Computed values

r2SCAN gives TaIrBe [Pnma] a ΔH_f of -0.63 eV/atom. r2SCAN predicts that MnCoGa [I4mm] has a ΔH_f of -0.25 eV/atom. r2SCAN gives TiSnO₄ [Cmmm] a ΔH_f of -2.57 eV/atom. r2SCAN+rVV10 predicts that NaLi₂BP₂O₈ [P-1] has a ΔH_f of -2.56 eV/atom. r2SCANh gives Ba₂NF [R-3m] a ΔH_f of -1.97 eV/atom. r2SCAN+rVV10 gives Sr₂ScF₇ [P2₁/c] a ΔH_f of -4.33 eV/atom. r2SCAN+U gives Cu₄Mo₅O₁₇ [P-1] a ΔH_f of -1.60 eV/atom. r2SCAN+rVV10 gives CuVP₂S₆ [P1] a ΔH_f of -0.54 eV/atom. r2SCAN+U predicts that ZrVO4 [P2/c] has a ΔH_f of -3.15 eV/atom. HSE06 gives orthorhombic perovskite strontium zirconate [Pnma] a ΔH_f of -3.42 eV/atom. In experiments on it, the formation enthalpy is -1767.3 kJ/mol (298 K). HSE06 gives CaW₂O₆ [Pnma] a ΔH_f of -2.31 eV/atom. r2SCAN gives HfFeGe [P-62m] a ΔH_f of -0.55 eV/atom. r2SCAN+rVV10 gives Mg₂Si₅N₈ [Cc] a ΔH_f of -1.32 eV/atom. r2SCAN predicts that Pm₅Cu₆ [Cmmm] has a ΔH_f of -0.19 eV/atom. r2SCAN+U predicts that iron orthotitanate [C2/c] has a ΔH_f of -2.24 eV/atom. In the lab, Fe2TiO4 (spinel, Fd-3m) shows a formation enthalpy of -1501.2 kJ/mol, or -2.2227 eV/atom (298 K). r2SCAN+rVV10 predicts that Sb8S3 [R-3m] has a ΔH_f of -0.09 eV/atom. r2SCAN predicts that Ta₄GaC₃ [P6₃/mmc] has a ΔH_f of -0.66 eV/atom. r2SCAN+rVV10 predicts that Cu₃Hf₃S₈ [R-3m] has a ΔH_f of -1.24 eV/atom. r2SCAN gives GdFeAl₄ [Pmma] a ΔH_f of -0.38 eV/atom. r2SCAN+rVV10 predicts that AgPS₃ [C2/m] has a ΔH_f of -0.24 eV/atom. r2SCAN+rVV10 gives PbP₂S₆ [R3] a ΔH_f of -0.25 eV/atom. r2SCAN gives Ni₄Rh [I4/mmm] a ΔH_f of 0.03 eV/atom. r2SCAN predicts that BaInO₃ [Pm-3m] has a ΔH_f of -2.01 eV/atom. PBEsol gives V₆W₃Mo [P2₁/m] a ΔH_f of -0.07 eV/atom.